Computed values

Q: What does harmonic transition-state theory on rev-vdW-DF2 give for *MoOI → *MoO + *I over Mo(321) (remark: this method missed its lab check on barriers; an earlier saddle may be higher)?
A: The log10 of the forward rate constant in s⁻¹ (200 °C) is 10.7, the log10 of the forward rate constant in s⁻¹ (300 °C) is 11.0, the log10 of the forward rate constant in s⁻¹ (400 °C) is 11.1 and the log10 of the backward rate constant in s⁻¹ (300 °C, per site at unit coverages) is 10.8.

Task: estimate the harmonic transition-state theory on rev-vdW-DF2 result for the reaction CN* → C* + N* on Al-terminated γ-TiAl(110) (remark: this method missed its lab check on barriers).
Answer: log10 of the forward rate constant in s⁻¹ (200 °C) 4.4, log10 of the forward rate constant in s⁻¹ (300 °C) 5.9, log10 of the forward rate constant in s⁻¹ (400 °C) 6.9 and log10 of the backward rate constant in s⁻¹ (300 °C, per site at unit coverages) -5.6

Q: What does harmonic transition-state theory on optB88-vdW//rev-vdW-DF2 give for the formation of adsorbed atomic Al and adsorbed N(CH3)3 from Al(N(CH3)3)* on W(110) (remark: the same calculation in rev-vdW-DF2 missed its lab check on barriers; the barrier may be too low, as DFT didn't follow the whole path)?
A: The log10 of the forward rate constant in s⁻¹ (200 °C) is 3.3, the log10 of the forward rate constant in s⁻¹ (300 °C) is 5.0, the log10 of the forward rate constant in s⁻¹ (400 °C) is 6.2 and the log10 of the backward rate constant in s⁻¹ (300 °C, per site at unit coverages) is 7.8.

Task: estimate the harmonic transition-state theory on optB88-vdW//rev-vdW-DF2 result for BHOH* dissociation into BH* and OH* on Ru(0001) (remark: the same calculation in rev-vdW-DF2 missed its lab check on barriers; a bond is so stretched that an adsorbate may be little more than its pieces).
Answer: log10 of the forward rate constant in s⁻¹ (200 °C) -5.5, log10 of the forward rate constant in s⁻¹ (300 °C) -2.4 and log10 of the forward rate constant in s⁻¹ (400 °C) -0.3

Task: estimate the harmonic transition-state theory on rev-vdW-DF2 result for SiH2CH3* → SiHCH3* + H* on the Si-terminated C54-TiSi2(111) surface (remark: this method missed its lab check on barriers).
Answer: log10 of the forward rate constant in s⁻¹ (200 °C) 9.7, log10 of the forward rate constant in s⁻¹ (300 °C) 10.1, log10 of the forward rate constant in s⁻¹ (400 °C) 10.4 and log10 of the backward rate constant in s⁻¹ (300 °C, per site at unit coverages) 8.3

Q: What does harmonic transition-state theory on RPBE//rev-vdW-DF2 give for the reaction Ir(hfac)(CO)2* → Ir(CF3C(O)CC(CF3)O)(CO)2* + H* on Ir(111) (hfac: hexafluoroacetylacetonate)?
A: The log10 of the forward rate constant in s⁻¹ (200 °C) is 4.1, the log10 of the forward rate constant in s⁻¹ (300 °C) is 5.8, the log10 of the forward rate constant in s⁻¹ (400 °C) is 7.0, the log10 of the backward rate constant in s⁻¹ (300 °C, per site at unit coverages) is 3.3 and the log10 of the reaction probability per collision from the gas (300 °C) is -13.2.

Q: What does harmonic transition-state theory on optB88-vdW//rev-vdW-DF2 give for the reaction Al(N(CH3)2)2* + CuCl* → Al(N(CH3)2)2Cl* + Cu* on Al-terminated θ-CuAl2(001) (remark: the same calculation in rev-vdW-DF2 missed its lab check on barriers; the barrier may be too low, as DFT didn't follow the whole path)?
A: The log10 of the forward rate constant in s⁻¹ (200 °C, per site at unit coverages) is 7.2, the log10 of the forward rate constant in s⁻¹ (300 °C, per site at unit coverages) is 8.4 and the log10 of the forward rate constant in s⁻¹ (400 °C, per site at unit coverages) is 9.2.

Task: estimate the harmonic transition-state theory on rev-vdW-DF2 result for the reaction Rh(C2H4)2(Cp)* + O* → Rh(cyclo[CCHCHCHCH])(C2H4)2* + OH* on Rh(111) (remark: this method missed its lab check on barriers).
Answer: log10 of the forward rate constant in s⁻¹ (200 °C, per site at unit coverages) 2.1, log10 of the forward rate constant in s⁻¹ (300 °C, per site at unit coverages) 4.1, log10 of the forward rate constant in s⁻¹ (400 °C, per site at unit coverages) 5.5 and log10 of the backward rate constant in s⁻¹ (300 °C, per site at unit coverages) -8.8